DFT results

reaction Ru(EtCp)(dmpd)(g) + 14 HCOOH(g) → Ru(s) + 28 CO(g) + 24 H2(g), dmpd: 2,4-dimethylpentadienyl by RPBE//rev-vdW-DF2 (remark: this method missed its lab check, putting depositions too far uphill) => electronic reaction energy 30.07 eV, reaction free energy with each gas at 1 bar (200 °C) -0.63 eV, reaction free energy with each gas at 1 bar (300 °C) -5.74 eV, reaction free energy with each gas at 1 bar (400 °C) -10.88 eV
reaction Sc(acac)3(g) + 3 [Al(CH3)2Cl]2(g) → Al3Sc(s) + 3 Al(acac)Cl2(g) + 4 CH3CCH(g) + 10 H2(g), acac: acetylacetonate by rev-vdW-DF2 (remark: this method missed its lab check, putting depositions too far uphill) => electronic reaction energy 13.62 eV, reaction free energy with each gas at 1 bar (200 °C) 4.41 eV, reaction free energy with each gas at 1 bar (300 °C) 2.88 eV, reaction free energy with each gas at 1 bar (400 °C) 1.35 eV
the reaction Ir(EtCp)(chd)(g) + 69/2 H2O2(g) → Ir(s) + 13 CO2(g) + 43 H2O(g), chd: 1,3-cyclohexadiene by optB88-vdW//rev-vdW-DF2 (remark: this method missed its lab check, putting depositions too far uphill) => electronic reaction energy -107.00 eV, reaction free energy with each gas at 1 bar (200 °C) -121.06 eV, reaction free energy with each gas at 1 bar (300 °C) -123.83 eV, reaction free energy with each gas at 1 bar (400 °C) -126.54 eV
reaction 3 MoH2Cp2(g) + 1/3 Si3H8(g) → Mo3Si(s) + 6 CpH(g) + 4/3 H2(g) by optB88-vdW//rev-vdW-DF2 (remark: this method missed its lab check, putting depositions too far uphill) => electronic reaction energy -0.75 eV, reaction free energy with each gas at 1 bar (200 °C) -3.61 eV, reaction free energy with each gas at 1 bar (300 °C) -4.24 eV, reaction free energy with each gas at 1 bar (400 °C) -4.85 eV
reaction Ti(C6H6)2(g) + 3 Al(C2H5)3(g) → Al3Ti(s) + 2 C6H6(g) + 9 C2H4(g) + 9/2 H2(g) by r2SCAN+rVV10//rev-vdW-DF2 (remark: this method missed its lab check, putting depositions too far uphill) => electronic reaction energy 7.36 eV, reaction free energy with each gas at 1 bar (200 °C) -0.84 eV, reaction free energy with each gas at 1 bar (300 °C) -2.29 eV, reaction free energy with each gas at 1 bar (400 °C) -3.73 eV
reaction [RhCl(CO)2]2(g) → 2 Rh(s) + 2 C(s) + 2 CO2(g) + Cl2(g) by optB88-vdW//rev-vdW-DF2 (remark: this method missed its lab check, putting depositions too far uphill) => electronic reaction energy 0.07 eV, reaction free energy with each gas at 1 bar (200 °C) -0.81 eV, reaction free energy with each gas at 1 bar (300 °C) -0.98 eV, reaction free energy with each gas at 1 bar (400 °C) -1.15 eV
the reaction 10/3 TaSi2(s) + TaCp(CO)4(g) → 2 SiO2(s) + 14/3 SiC(s) + 13/3 TaC(s) + 5/2 H2(g) by rev-vdW-DF2 (remark: this method missed its lab check, putting depositions too far uphill) => electronic reaction energy -15.49 eV, reaction free energy with each gas at 1 bar (200 °C) -15.77 eV, reaction free energy with each gas at 1 bar (300 °C) -15.71 eV, reaction free energy with each gas at 1 bar (400 °C) -15.64 eV
reaction Mo(N(CH3)2)4(g) + 4 H2(g) → Mo(s) + 2 N2(g) + 8 CH4(g) by RPBE//rev-vdW-DF2 (remark: this method missed its lab check, putting depositions too far uphill) => electronic reaction energy -7.71 eV, reaction free energy with each gas at 1 bar (200 °C) -11.17 eV, reaction free energy with each gas at 1 bar (300 °C) -11.91 eV, reaction free energy with each gas at 1 bar (400 °C) -12.62 eV
reaction MoCl5(g) + 13/2 Si2Cl6(g) → MoSi2(s) + 11 SiCl4(g) by RPBE//rev-vdW-DF2 (remark: this method missed its lab check, putting depositions too far uphill) => electronic reaction energy -5.08 eV, reaction free energy with each gas at 1 bar (200 °C) -6.79 eV, reaction free energy with each gas at 1 bar (300 °C) -7.09 eV, reaction free energy with each gas at 1 bar (400 °C) -7.37 eV
reaction 2 NiSi(s) + Si2H6(g) → 2 NiSi2(s) + 3 H2(g) by r2SCAN+rVV10//rev-vdW-DF2 (remark: not checked against measurements) => electronic reaction energy -0.69 eV, reaction free energy with each gas at 1 bar (200 °C) -1.70 eV, reaction free energy with each gas at 1 bar (300 °C) -1.88 eV, reaction free energy with each gas at 1 bar (400 °C) -2.07 eV
the reaction Rh(CH2CHCHCH2)Cp(g) + 1/4 CH3OH(g) → Rh(s) + CpH(g) + CH2CHCHCH2(g) + 1/4 CO(g) by rev-vdW-DF2 (remark: this method missed its lab check, putting depositions too far uphill) => electronic reaction energy 0.27 eV, reaction free energy with each gas at 1 bar (200 °C) -0.67 eV, reaction free energy with each gas at 1 bar (300 °C) -0.85 eV, reaction free energy with each gas at 1 bar (400 °C) -1.02 eV
reaction TiCpCl3(g) + 3/2 [AlI3]2(g) + 9/2 H2(g) → TiAl(s) + AlCp(g) + AlCl3(g) + 9 HI(g) by optB88-vdW//rev-vdW-DF2 (remark: this method missed its lab check, putting depositions too far uphill) => electronic reaction energy 11.98 eV, reaction free energy with each gas at 1 bar (200 °C) 8.69 eV, reaction free energy with each gas at 1 bar (300 °C) 8.09 eV, reaction free energy with each gas at 1 bar (400 °C) 7.50 eV
overall reaction Co(CO)4 (g) + 2SiHCl3 (g) + 2H2 (g) → CoSi2 (s) + 4CO (g) + 6HCl (g) by r2SCAN+rVV10//rev-vdW-DF2 (remark: this method missed its lab check, putting depositions too far uphill) => electronic reaction energy 5.90 eV, reaction free energy with each gas at 1 bar (200 °C) 2.52 eV, reaction free energy with each gas at 1 bar (300 °C) 1.86 eV, reaction free energy with each gas at 1 bar (400 °C) 1.20 eV
reaction 2 TaCl5(g) + 6 [Al(CH3)2Cl]2(g) → Ta2Al(s) + 11 Al(CH3)Cl2(g) + 13 CH3(g) by rev-vdW-DF2 (remark: this method missed its lab check, putting depositions too far uphill) => electronic reaction energy 28.29 eV, reaction free energy with each gas at 1 bar (200 °C) 14.85 eV, reaction free energy with each gas at 1 bar (300 °C) 12.40 eV, reaction free energy with each gas at 1 bar (400 °C) 9.97 eV
the reaction NiCp(NO)(g) + Si2H6(g) → NiSi2(s) + 1/3 CpH(g) + 2/3 C2H2(g) + HCN(g) + CO(g) + 10/3 H2(g) by r2SCAN+rVV10//rev-vdW-DF2 (remark: this method missed its lab check, putting depositions too far uphill) => electronic reaction energy 0.23 eV, reaction free energy with each gas at 1 bar (200 °C) -2.80 eV, reaction free energy with each gas at 1 bar (300 °C) -3.36 eV, reaction free energy with each gas at 1 bar (400 °C) -3.92 eV
reaction 2 RuCl4(g) + 7/2 Si2H6(g) → Ru2Si3(s) + 4 SiCl2(g) + 21/2 H2(g) by optB88-vdW//rev-vdW-DF2 (remark: this method missed its lab check, putting depositions too far uphill) => electronic reaction energy -7.84 eV, reaction free energy with each gas at 1 bar (200 °C) -13.16 eV, reaction free energy with each gas at 1 bar (300 °C) -14.15 eV, reaction free energy with each gas at 1 bar (400 °C) -15.15 eV
deposition of PtSi(s) from Pt(PF3)4(g) and 1/2 Si2H6(g), releasing 4 PF3(g) and 3/2 H2(g) by optB88-vdW//rev-vdW-DF2 (remark: this method missed its lab check, putting depositions too far uphill) => electronic reaction energy 0.19 eV, reaction free energy with each gas at 1 bar (200 °C) -2.85 eV, reaction free energy with each gas at 1 bar (300 °C) -3.42 eV, reaction free energy with each gas at 1 bar (400 °C) -3.98 eV
reaction 3 Ir(C2H4)2Cp(g) + SiHCl3(g) + 5/2 H2(g) → Ir3Si(s) + 3 CpH(g) + 6 C2H4(g) + 3 HCl(g) by optB88-vdW//rev-vdW-DF2 (remark: this method missed its lab check, putting depositions too far uphill) => electronic reaction energy 0.60 eV, reaction free energy with each gas at 1 bar (200 °C) -3.84 eV, reaction free energy with each gas at 1 bar (300 °C) -4.74 eV, reaction free energy with each gas at 1 bar (400 °C) -5.61 eV
reaction Ir(Me-amd)(CO)2(g) + 1/2 [AlI3]2(g) → IrAl(s) + CH3NC(CH3)NCH2(g) + 2 CO(g) + 1/2 H2(g) + 3/2 I2(g), Me-amd: N,N'-dimethylacetamidinate by RPBE//rev-vdW-DF2 (remark: this method missed its lab check, putting depositions too far uphill) => electronic reaction energy 3.80 eV, reaction free energy with each gas at 1 bar (200 °C) 1.27 eV, reaction free energy with each gas at 1 bar (300 °C) 0.82 eV, reaction free energy with each gas at 1 bar (400 °C) 0.37 eV
reaction Co(acac)3(g) + 3 Al(CH3)2Cl(g) → CoAl(s) + 1/2 AlCl3(g) + 3/2 AlCl(g) + 21/4 C2H4(g) + 6 CO(g) + 9/2 CH4(g), acac: acetylacetonate by rev-vdW-DF2 (remark: this method missed its lab check, putting depositions too far uphill) => electronic reaction energy 10.34 eV, reaction free energy with each gas at 1 bar (200 °C) 0.07 eV, reaction free energy with each gas at 1 bar (300 °C) -1.87 eV, reaction free energy with each gas at 1 bar (400 °C) -3.78 eV
reaction 25 NiSi(s) + Ni(acac)2(g) → 13 Ni2Si(s) + 2 SiO2(s) + 10 SiC(s) + 7 H2(g), acac: acetylacetonate by rev-vdW-DF2 (remark: this method missed its lab check, putting depositions too far uphill) => electronic reaction energy -10.33 eV, reaction free energy with each gas at 1 bar (200 °C) -14.33 eV, reaction free energy with each gas at 1 bar (300 °C) -14.87 eV, reaction free energy with each gas at 1 bar (400 °C) -15.39 eV
reaction Sc(Me-amd)3(g) → Sc(s) + 3 C2H4(g) + 6 HCN(g) + 9/2 H2(g), Me-amd: N,N'-dimethylacetamidinate by r2SCAN+rVV10//rev-vdW-DF2 (remark: this method missed its lab check, putting depositions too far uphill) => electronic reaction energy 17.78 eV, reaction free energy with each gas at 1 bar (200 °C) 7.54 eV, reaction free energy with each gas at 1 bar (300 °C) 5.75 eV, reaction free energy with each gas at 1 bar (400 °C) 3.95 eV
the reaction 5 NiAl(s) + Ni(PF3)4(g) → 4 AlF3(s) + 3 Ni2P(s) + AlP(s) by r2SCAN+rVV10//rev-vdW-DF2 (remark: this method missed its lab check, putting depositions too far uphill) => electronic reaction energy -20.41 eV, reaction free energy with each gas at 1 bar (200 °C) -18.73 eV, reaction free energy with each gas at 1 bar (300 °C) -18.38 eV, reaction free energy with each gas at 1 bar (400 °C) -18.04 eV
reaction Ti(N(CH3)2)3Cp(g) + 2 SiH2Cl2(g) → TiSi2(s) + CpH(g) + 3 CH3NCH2(g) + H2(g) + 4 HCl(g) by optB88-vdW//rev-vdW-DF2 (remark: this method missed its lab check, putting depositions too far uphill) => electronic reaction energy 7.67 eV, reaction free energy with each gas at 1 bar (200 °C) 3.10 eV, reaction free energy with each gas at 1 bar (300 °C) 2.27 eV, reaction free energy with each gas at 1 bar (400 °C) 1.43 eV
the reaction 31 Ni(tmeda)Cl2(g) + 6 Si2Cl6(g) + 49 H2(g) → Ni31Si12(s) + 31 tmeda(g) + 98 HCl(g), tmeda: tetramethylethylenediamine by r2SCAN+rVV10//rev-vdW-DF2 (remark: this method missed its lab check, putting depositions too far uphill) => electronic reaction energy 50.83 eV, reaction free energy with each gas at 1 bar (200 °C) 10.98 eV, reaction free energy with each gas at 1 bar (300 °C) 3.35 eV, reaction free energy with each gas at 1 bar (400 °C) -4.20 eV
reaction Ni(CO)4(g) + SiH3CH3(g) → NiSi(s) + 4 CO(g) + H2(g) + CH4(g) by RPBE//rev-vdW-DF2 (remark: this method missed its lab check, putting depositions too far uphill) => electronic reaction energy 1.39 eV, reaction free energy with each gas at 1 bar (200 °C) -1.18 eV, reaction free energy with each gas at 1 bar (300 °C) -1.68 eV, reaction free energy with each gas at 1 bar (400 °C) -2.17 eV
the reaction 3 Ir(acac)(CO)2(g) + 5 SiH3CH3(g) → Ir3Si5(s) + 3 CH3C(O)CHCCH2(g) + C2H4(g) + 9 CO(g) + 29/2 H2(g), acac: acetylacetonate by RPBE//rev-vdW-DF2 (remark: this method missed its lab check, putting depositions too far uphill) => electronic reaction energy 12.60 eV, reaction free energy with each gas at 1 bar (200 °C) -1.98 eV, reaction free energy with each gas at 1 bar (300 °C) -4.51 eV, reaction free energy with each gas at 1 bar (400 °C) -7.07 eV
reaction 5 NbF5(g) + 37/4 SiHCl3(g) + 37/4 H2(g) → Nb5Si3(s) + 25/4 SiF4(g) + 111/4 HCl(g) by rev-vdW-DF2 (remark: this method missed its lab check, putting depositions too far uphill) => electronic reaction energy 7.75 eV, reaction free energy with each gas at 1 bar (200 °C) 1.75 eV, reaction free energy with each gas at 1 bar (300 °C) 0.50 eV, reaction free energy with each gas at 1 bar (400 °C) -0.74 eV
reaction Ru(chd)(CO)3(g) + 8 Al(CH3)3(g) → RuAl6(s) + 2 AlH(CH3)2(g) + C6H6(g) + 3 CO(g) + 20 CH3(g), chd: 1,3-cyclohexadiene by rev-vdW-DF2 (remark: this method missed its lab check, putting depositions too far uphill) => electronic reaction energy 37.09 eV, reaction free energy with each gas at 1 bar (200 °C) 24.08 eV, reaction free energy with each gas at 1 bar (300 °C) 21.81 eV, reaction free energy with each gas at 1 bar (400 °C) 19.56 eV
reaction 2 CuAl2(s) + Al(CH3)2Cl(g) → 2/3 Al4C3(s) + 1/3 AlCl3(s) + 2 CuAl(s) + 3 H2(g) by r2SCAN+rVV10//rev-vdW-DF2 (remark: this method missed its lab check, putting depositions too far uphill) => electronic reaction energy -0.48 eV, reaction free energy with each gas at 1 bar (200 °C) -1.47 eV, reaction free energy with each gas at 1 bar (300 °C) -1.56 eV, reaction free energy with each gas at 1 bar (400 °C) -1.67 eV
the reaction Co(acac)2(g) + SiHCl3(g) → CoSi(s) + 2/3 CH2CCHCCH(g) + 4/3 C2H4(g) + 4 CO(g) + 2 H2(g) + 3 HCl(g), acac: acetylacetonate by rev-vdW-DF2 (remark: this method missed its lab check, putting depositions too far uphill) => electronic reaction energy 10.03 eV, reaction free energy with each gas at 1 bar (200 °C) 2.52 eV, reaction free energy with each gas at 1 bar (300 °C) 1.18 eV, reaction free energy with each gas at 1 bar (400 °C) -0.16 eV
the reaction Ni(PF3)4(g) + 2 Al(CH3)2Cl(g) + 3/2 H2(g) → NiAl(s) + Al(CH3)Cl2(g) + 4 PF3(g) + 3 CH4(g) by r2SCAN+rVV10//rev-vdW-DF2 (remark: this method missed its lab check, putting depositions too far uphill) => electronic reaction energy -0.69 eV, reaction free energy with each gas at 1 bar (200 °C) -2.90 eV, reaction free energy with each gas at 1 bar (300 °C) -3.36 eV, reaction free energy with each gas at 1 bar (400 °C) -3.80 eV